First-principles data

Within PBEsol, Ga₄TaNb₃O₁₆ (gallium tantalum niobium oxide) (C2) (-3.6% uniaxial strain along [001]) is found to have a volume per atom of 10.4 Å3/atom. intermetallic HfPd₂Co (P4/mmm) was studied in LDA, where its orbital magnetic moment of the most magnetic element equals 0.056 μ_B. Within AM05+U, RbKZnTe (F-43m) is found to have a volume per atom of 37.3 Å3/atom. C₂₈H₂₄N₂O₄Te₄ (P-1) was studied in HSE06+D3, where its volume per atom equals 11.8 Å3/atom. Al₂Ti₅C₂N (R-3m) was studied in r²SCAN+rVV10, where its mean density of states in a window of roughly ±0.2 eV centred on EF equals 0.392 states/eV per atom. murdochite-type MnMg₆O₈ (-1% uniaxial strain along [001]) was studied in vdW-DF-C09, where its magnetization M equals 0.20 μ_B/atom. Within HSE06, Na2SrBe2F8 (R-3m) is found to have a volume per atom of 11.7 Å3/atom. Within optB88-vdW, COS (R3m) (at 3 GPa) is found to have a volume per atom of 16.8 Å3/atom. Within PBEsol, GdMnTiSn2 (I-4m2) (remark: not the ground state; doubtful) is found to have a formation enthalpy of -0.31 eV/atom. SrLaAgZn (Pm) (Pm order with 50% unlike pairs) was studied in HSE06, where its theoretical band gap equals 0.00 eV. TlVF₆ (thallium vanadium fluoride) (R-3) was studied in PBEsol (remark: doubtful), where its hole effective mass mh* harmonically averaged over directions equals 1.294 mₑ. Within r²SCAN+rVV10, C6H10Cl4N4Pt (P-1) (at 1.5 GPa) is found to have a theoretical minimum direct band gap of 2.715 eV. CaNa2Se2 (P-3m1) (on the lattice of CaAg2Se2) was studied in HSE06+BSE, where its BSE refractive index at 589 nm equals 2.461. Within PBEsol, LaScAl₂O₆ (lanthanum scandium aluminum oxide) (Imm2) is found to have an electron effective mass of 1.59 mₑ. Within PET-OMat-S (machine-learned potential), Ta₂RuSi₂ (tantalum ruthenium silicide) (P4/mbm) is found to have a bulk modulus B0 of 220 GPa. Within r2SCAN, HfTiNi₂Si₂ (hafnium titanium nickel silicide) (Amm2) (-1.5% biaxial strain in the (001) plane) is found to have a largest Ti–ligand distance in the first coordination shell of 2.704 Å and an ε⊥ (normal to the (001) plane) of 1.884 %. intermetallic WGa₁₂ (Im-3) was studied in PBEsol, where its lattice constant a equals 7.571 Å, its density equals 7.808 g/cm3 and its average distance from each atom to its closest neighbor equals 2.753 Å. Within r2SCAN, intermetallic In₂Sn₇ (P-31m) (+0.5% biaxial strain in the (0001) plane) is found to have an ε⊥ (normal to the (0001) plane) of -0.367 %. Within r2SCAN, MgZnSiAl₂ (I4mm) (+3% uniaxial strain along [110]) is found to have a mean density of states in a window of roughly ±0.2 eV centred on EF of 0.303 states/eV per atom, a strain energy per atom of 3.197 meV per atom and a stress along the uniaxial loading direction (positive for tension) of 2.010 GPa. Au6AgAl2 (Fmmm) was studied in PET-OMat-S (machine-learned potential), where its formation enthalpy equals -0.23 eV/atom. Within PBEsol, YAgSe2 (P-421m) is found to have a minimum optical phonon frequency ω_min at the Γ point (imaginary modes negative) of 43.91 cm^-1. Within r2SCAN, Pt3Se2 (R32) is found to have a density of 13.12 g/cm3, an average distance from each atom to its closest neighbor of 2.523 Å, a lattice constant a of 6.441 Å, a unit-cell edge length c of 7.857 Å and an average of the 8 shortest interatomic distances from the Pt site of 2.677 Å. Within r2SCAN, intermetallic Ag₂CuSn (P4/mmm) is found to have a mean density of states in a window of roughly ±0.2 eV centred on EF of 0.287 states/eV per atom, an average Fermi velocity of 11.60 10⁵ m/s, an arithmetic mean of the Voigt and Reuss shear moduli of 26.26 GPa, a Young's modulus E in the Hill approximation of 72.34 GPa, a c11 of 124.0 GPa and a c12 of 96.80 GPa. HMnOI (Pmc2₁) (-2% biaxial strain in the (010) plane) was studied in HSE06, where its theoretical band gap equals 2.25 eV.